Simulation summary

Crystal  Space group  Case  Functional  Remark  Result
trigonal Ca3SeS2(10-10)  P-3m1, no. 164  outermost layer a half-occupied layer of CaSe, subsurface CaS, from the bulk band edges  r2SCAN meta-GGA  -  ionization energy 5.01 eV
alpha-Al2O3  -  complex formed by a H interstitial defect and La at the Al position (H(i)–La(Al))  r2SCAN meta-GGA  the host may rearrange around La_Al–H_i(+3)  transition level above valence band (+3/+2) -0.51 eV
trigonal BaCaMgF6(10-10)  P-31c, no. 163  outermost layer Ca (out of CaMg), subsurface 2 F, 2 F, Mg (out of CaMg) and 2 F, from the bulk band edges  r2SCAN meta-GGA  -  ionization energy 7.43 eV
CdTe  -  Co at the Cd position (Co(Cd)), under the most favorable growth conditions for the defect  r2SCAN+rVV10 with HSE06 band edges  -  formation energy with Fermi level in mid gap 0.49 eV
tetragonal Ta2RuPtSn2  I-42d, no. 122  Ga at the Sn position (Ga(Sn)), under the most favorable growth conditions for the defect  r2SCAN with HSE06 band edges  -  formation energy with Fermi level at valence band top (charge 0) 1.38 eV; formation energy with Fermi level at valence band top (charge -1) 1.39 eV
zinc-blende GaP  F-43m  O on P's site next to Te on P's site  r2SCAN meta-GGA  the host may rearrange around O_P–Te_P(0)  binding energy (positive if they attract) (O_P(-1) + Te_P(+1) → O_P–Te_P(0)) 1.02 eV
Ba2InAlSe5  Cmc21  (010) surface, ending in Se over Se and Al  r2SCAN+rVV10  -  calculated gap at face 0.83 eV
monoclinic As2S3O12(010)  P21/c, no. 14  outermost layer O (out of AsO3), subsurface SO (out of SO4), O (out of SO3), AsO2 (out of AsO3), a half-occupied layer of As2O2, O (out of AsO3), SO, SO2 (out of SO3), 3 O (out of SO4), SO4, SO3, SO, AsO2 (out of AsO3) and As2O2  r2SCAN+rVV10  -  tensile surface stress averaged over directions -0.2 N/m